First-principles data

compound & space group & case & theory & remark & result \\
\hline
one H substituting for O in amorphous In-Ga-Zn oxide (In:Ga:Zn = 2:1:3) & - & charge state -1, H–Zn bond lengths 1.67, 1.78 and 2.18 Å, nearest H–O distance 2.40 Å & DFT (r2SCAN) & a learned potential made the glass; this method's wavenumbers just missed their lab check & highest harmonic wavenumber of H 1448 cm-1; Bader charge of H -0.46 e \\
cubic MgIn$_{3}$ & Pm$\bar{3}$m, no. 221 & - & r²SCAN + Boltzmann transport & this method missed its lab check & phonon-limited resistivity at 295 K 8.05 μΩ cm; phonon-limited resistivity at 373 K 10.3 μΩ cm; phonon-limited resistivity at 673 K 19.3 μΩ cm \\
pseudomorphic Cu monolayer on Rh(111) & - & - & r²SCAN+rVV10 & the slab's magnetism may be an artefact; the added element's arrangement is assumed & work function 4.84 eV \\
vacant N site near the interface of Si$_{3}$N$_{4}$ on both polar faces of GaN & - & 6.0 Å into the GaN from interface 2 (N-face (000$\bar{1}$) GaN against Si$_{3}$N$_{4}$), site bonded to 4 Ga & hybrid DFT (HSE06) & one site in one model & net spin moment (charge state 0) 1 μB; shortest distance across the vacancy, Ga-Ga (charge state 0) 2.90 Å; largest Hirshfeld spin of one atom, on Ga (charge state 0) 0.15 μB \\